Simulation summary

## BaY₂SeS₂ (C2/m)
r²SCAN results
mean S–neighbor distance (6 nearest neighbors): 2.895 Å
mean Se–neighbor distance (6 nearest neighbors): 3.030 Å

## Sc₆Se₂TeS₃ (C2)
r²SCAN results
mean S–neighbor distance (6 nearest neighbors): 2.625 Å
mean Te–neighbor distance (6 nearest neighbors): 2.910 Å

## La₈P₄Se₂S (C2/m)
r²SCAN results
mean S–neighbor distance (6 nearest neighbors): 3.041 Å
mean Se–neighbor distance (6 nearest neighbors): 3.017 Å

## Na₂LaYTeS₃ (Pm)
PBEsol results
mean S–neighbor distance (6 nearest neighbors): 2.923 Å
mean Te–neighbor distance (6 nearest neighbors): 3.064 Å

## Sc₄CSe₂S (Cmmm)
r²SCAN results
mean S–neighbor distance (6 nearest neighbors): 2.863 Å

## Sc₆GeTe₂S₃ (C2)
r²SCAN results
mean S–neighbor distance (6 nearest neighbors): 2.706 Å
mean Te–neighbor distance (6 nearest neighbors): 2.889 Å

## Sc₈Se₃S₃ (C2/m)
r²SCAN results
mean S–neighbor distance (6 nearest neighbors): 2.578 Å
mean Se–neighbor distance (6 nearest neighbors): 2.657 Å

## Ca₅MgTeS₅ (Cm)
r²SCAN results
mean S–neighbor distance (6 nearest neighbors): 2.852 Å
mean Te–neighbor distance (6 nearest neighbors): 3.016 Å